First-principles data

crystal, system, functional, result
gaseous CdBr, name: cadmium monobromide, ωB97M-V//ωB97X-D3(BJ), contribution of cadmium 5s atomic orbitals to the molecular orbital holding the excess electron in the relaxed anion 64 %; contribution of bromine 4p atomic orbitals to the molecular orbital holding the excess electron in the relaxed anion 30 %; contribution from outside the free atoms' occupied shells to the extra electron's orbital in the optimised anion 6 %; r_rms of the extra electron's orbital in the relaxed anion 2.4 Å
gaseous CdI, name: cadmium monoiodide, ωB97M-V//ωB97X-D3(BJ), contribution of cadmium 5s atomic orbitals to the molecular orbital holding the excess electron in the relaxed anion 55 %; contribution of iodine 5p atomic orbitals to the molecular orbital holding the excess electron in the relaxed anion 38 %; contribution from outside the free atoms' occupied shells to the extra electron's orbital in the optimised anion 5 %; r_rms of the extra electron's orbital in the relaxed anion 2.5 Å
gaseous CdI2, name: cadmium diiodide, ωB97M-V//ωB97X-D3(BJ), contribution of cadmium 5s atomic orbitals to the molecular orbital holding the excess electron in the relaxed anion 52 %; contribution of iodine 5p atomic orbitals to the molecular orbital holding the excess electron in the relaxed anion 31 %; contribution from outside the free atoms' occupied shells to the extra electron's orbital in the optimised anion 14 %; r_rms of the extra electron's orbital in the relaxed anion 2.5 Å